First-principles data

PBEsol ΔSCF on r2SCAN+rVV10 geometries gives a surface Co atom (bonded to 9 Co, and to Cl of the adsorbate; 0.1 Å above the adsorbate-free surface's top heavy atom; one of 4 alike) beside intact adsorbed WCl5 on bare Co(0001) (coverage 1.19 per nm²) (remark: its lab check passed, but had no case like this; its calibration, in a metal, may not carry over; about the mean of a spin-split line) an EB(Co 2p3/2) (EF = 0, calibrated to one experimental line) of 778.11 eV.